Simulation summary

Crystal & Symmetry & System & Method & Calculated E_gap [eV] & measured \\
\hline
Ca2Cd3Se4Te & Cm & - & r2SCAN meta-GGA & 1.06 & - \\
rhombohedral ScAlPAs & R3m & - & DFT (PBEsol) & 0.88 & - \\
Rb2KInBr4 & P2/m & - & HSE06 hybrid DFT & 3.88 & - \\
tetragonal Al2CO & I-42d & - & DFT-LDA & 1.79 & - \\
orthorhombic ordered In0.5Al0.5N & Pmn2_1 & - & HSE06 hybrid DFT & 2.21 & In0.5Al0.5N (alloy, wurtzite, P63mc): optical gap 2.56 eV (film, sputtered on sapphire, degenerate n-type 10^20-10^21 cm-3, Burstein-Moss shifted) \\
ferroelectric LiNbO3 & R3c & +2.4% shear strain between [0001] and [1-100] & HSE06 hybrid DFT & 5.00 & unstrained LiNbO3 (R3c): band gap 4.0 eV (approximate value) \\
tetragonal ScPt6Al & P4/mmm & - & HSE06 hybrid DFT & 0.00 & - \\
monoclinic ordered Zn0.5Cd0.5Ga2O4 & C2/m & - & EV93 & 1.40 & - \\
monoclinic Sr2N2Cl & C2/c & -2% biaxial strain in the (001) plane & HISS & 0.00 & - \\
L12 HfPt3 & Pm-3m & - & HSE06 hybrid DFT & 0.00 & - \\
rhombohedral ordered NaMg0.5Hg0.5F3 & R3 & - & GW (G0W0@PBE) & 6.04 & - \\
Mg2CdHgTe4 & Pm & - & DFT (PBEsol) & 0.73 & - \\
monoclinic CaCdF2Cl2 & P2/m & - & LC-ωPBE & 10.77 & - \\
ZrRuSi2 & R-3m & - & DFT-LDA & 0.00 & - \\
tetragonal YScAg2 & P4/mmm & on the lattice of YScCu2 & r2SCAN meta-GGA & 0.00 & - \\
trigonal ordered Rb0.5Na0.5ZnAs & P-3m1 & on the lattice of RbNaZn2P2 & evGW0@PBEsol & 1.25 & - \\
tetragonal Ti2NbSi2 & P4/mbm & -3% uniaxial strain along [110] & r²SCAN+SOC & 0.00 & - \\
tetragonal TiSiO4 & I-4 & +1.5% biaxial strain in the (001) plane & PBEsol+DMFT & 5.55 & - \\
cubic Sc6B2InSn & Fm-3m & - & DFT (PBEsol) & 0.00 & - \\
trigonal ordered Mg0.5Hg0.25Zn0.25S & P3m1 & at 2 GPa & WC & 1.17 & - \\
cubic Y3TiO & Pm-3m & on the lattice of Y3ZrO & DFT-LDA & 0.00 & - \\
orthorhombic Mg2CdSe2Te & Cmc2_1 & - & optB86b-vdW & 1.81 & - \\
tetragonal RaAuSeF & P4/nmm & on the lattice of RaAuSF & WC & 0.20 & - \\
monoclinic ordered In0.5Ga0.5S0.5Se0.5 & Cm & - & HSE06+D3(BJ) & 1.25 & - \\
orthorhombic BaPb2F6 & Immm & - & HSE06 hybrid DFT & 5.82 & - \\
Rb2AlF6 & P-3m1 & - & WC & 0.00 & - \\
rhombohedral ordered Cd0.75Hg0.25Te & R3m & +0.75% uniaxial strain along [1-100] & HSE06 hybrid DFT & 0.89 & Cd0.75Hg0.25Te (alloy, F-43m): optical gap 1.15 eV (film, electrodeposited as x = 0.72, annealed at 300 C with Hg loss, optical absorption) \\
Ge2MnSe4 & R-3m & at 3 GPa & HSE12s & 0.00 & - \\
monoclinic Li2CrInO4 & C2/m & - & r²SCAN0 & 5.65 & - \\
tetragonal CdSiN2 & I-42d & -2.25% biaxial strain in the (001) plane & DFT (PBEsol) & 1.81 & - \\
tetragonal MgSO4 & I-4 & - & HISS & 8.33 & - \\
AgTl3As2Se2 & P-4m2 & - & r2SCAN meta-GGA & 0.00 & - \\